* Sr<sub>2</sub>AgSi<sub>2</sub> (strontium silver silicide) in C2/m: r2SCAN states at the Fermi level per eV per atom of its element (Sr 4d) 0.41, states at the Fermi level per eV per atom of its element (Ag 4d) 0.070, states at the Fermi level per eV per atom of its element (Si 3p) 0.61
* V3CSb in Cmcm: r2SCAN states at the Fermi level per eV per atom of its element (V 3d) 0.92, states at the Fermi level per eV per atom of its element (C 2p) 0.045, states at the Fermi level per eV per atom of its element (Sb 5s) 0.016, states at the Fermi level per eV per atom of its element (Sb 5p) 0.12
* RhPd<sub>3</sub>Sb<sub>2</sub> (rhodium palladium antimonide) in Ibam: r2SCAN states at the Fermi level per eV per atom of its element (Rh 4d) 0.53, states at the Fermi level per eV per atom of its element (Pd 4d) 0.27, states at the Fermi level per eV per atom of its element (Sb 5s) 0.043, states at the Fermi level per eV per atom of its element (Sb 5p) 0.46
* Sc<sub>6</sub>NiCu intermetallic in I4/mmm: r2SCAN states at the Fermi level per eV per atom of its element (Sc 3d) 0.69, states at the Fermi level per eV per atom of its element (Ni 3d) 0.42, states at the Fermi level per eV per atom of its element (Cu 3d) 0.12
* Ti<sub>2</sub>Co<sub>3</sub> intermetallic in I4/mmm: r2SCAN states at the Fermi level per eV per atom of its element (Ti 3d) 0.60, states at the Fermi level per eV per atom of its element (Co 3d) 0.41
* La<sub>2</sub>RhIrAl<sub>4</sub> intermetallic in Amm2: r2SCAN states at the Fermi level per eV per atom of its element (La 5d) 0.89, states at the Fermi level per eV per atom of its element (La 4f) 0.076, states at the Fermi level per eV per atom of its element (Rh 4d) 0.31, states at the Fermi level per eV per atom of its element (Ir 5d) 0.36, states at the Fermi level per eV per atom of its element (Al 3p) 0.44
* CuPtO2 in Pmmm: r2SCAN+U states at the Fermi level per eV per atom of its element (Cu 3d) 0.49, states at the Fermi level per eV per atom of its element (Pt 5d) 0.42, states at the Fermi level per eV per atom of its element (O 2p) 0.16
* ScNbSi in I4/mmm: r2SCAN states at the Fermi level per eV per atom of its element (Sc 3d) 0.83, states at the Fermi level per eV per atom of its element (Nb 4d) 0.90, states at the Fermi level per eV per atom of its element (Si 3p) 0.32
* Zr<sub>7</sub>Pt<sub>3</sub> intermetallic in P6<sub>3</sub>mc: r2SCAN states at the Fermi level per eV per atom of its element (Zr 4d) 1.15, states at the Fermi level per eV per atom of its element (Pt 5d) 0.17
* Zr<sub>4</sub>AlGe (zirconium aluminum germanide) in I422: r2SCAN states at the Fermi level per eV per atom of its element (Zr 4d) 0.86, states at the Fermi level per eV per atom of its element (Al 3p) 0.37, states at the Fermi level per eV per atom of its element (Ge 4s) 0.008, states at the Fermi level per eV per atom of its element (Ge 4p) 0.14
* NaEuP2S6 in P-1: r2SCAN states at the Fermi level per eV per atom of its element (Eu 5d) 0.079, states at the Fermi level per eV per atom of its element (Eu 4f) 2.86, states at the Fermi level per eV per atom of its element (P 3p) 0.042, states at the Fermi level per eV per atom of its element (S 3p) 0.39
* MnPtZn<sub>2</sub> intermetallic in I4/mmm: r2SCAN states at the Fermi level per eV per atom of its element (Mn 3d) 0.25, states at the Fermi level per eV per atom of its element (Pt 5d) 0.12, states at the Fermi level per eV per atom of its element (Zn 3d) 0.006